{"formula": "Ce3Au3Sb4", "sg": "I-43d", "xc": "r²SCAN+rVV10", "largest local moment [μB]": 1.01}